Calculated properties

Calculations on strontium zincate (SrZnO2) (R-3m) (at 300 K) with r2SCAN meta-GGA yield a median free path (heat carriers) of 48 nm, a median speed (heat carriers) of 2.6 km/s and a median lifetime (heat carriers) of 16 ps.
Calculations on La(CN2)F (P2_1/m) (at 600 K) with r2SCAN meta-GGA yield a median free path (heat carriers) of 8.1 nm, a median speed (heat carriers) of 2.8 km/s and a median lifetime (heat carriers) of 2.6 ps.
With r2SCAN+U, we obtain for α-iron sesquioxide (at 300 K) a median free path (heat carriers) of 58 nm, a median speed (heat carriers) of 4.1 km/s and a median lifetime (heat carriers) of 13 ps.
Calculations on V8N (P42/mnm) (at 600 K) with r2SCAN meta-GGA yield a median free path (heat carriers) of 25 nm, a median speed (heat carriers) of 3.0 km/s and a median lifetime (heat carriers) of 9.4 ps.
With r2SCAN meta-GGA, we obtain for Nd3UO6Cl3 (P63/m) (at 600 K) a median free path (heat carriers) of 4.7 nm, a median speed (heat carriers) of 2.3 km/s and a median lifetime (heat carriers) of 2.3 ps.
With r2SCAN+U, we obtain for cobalt(II) metaphosphate (CoP2O6) (C2/c) (at 300 K) a median free path (heat carriers) of 11 nm, a median speed (heat carriers) of 3.2 km/s and a median lifetime (heat carriers) of 3.9 ps.
Calculations on SrMg2(AsO4)2 (P-1) (at 300 K) with r2SCAN meta-GGA yield a median free path (heat carriers) of 27 nm, a median speed (heat carriers) of 3.0 km/s and a median lifetime (heat carriers) of 8.0 ps.
Calculations on melilite-type Dy2Be2GeO7 (at 300 K) with r2SCAN meta-GGA yield a median free path (heat carriers) of 86 nm, a median speed (heat carriers) of 3.3 km/s and a median lifetime (heat carriers) of 22 ps.